Computed values

With DFT-LDA, we obtain for BiSb (bismuth antimonide) (R3m, No. 160) (remark: doubtful: it includes the strain energy of another functional's geometry) an alloy formation energy referenced to the R3̄m phases of bismuth and antimony of 0.397 meV per atom.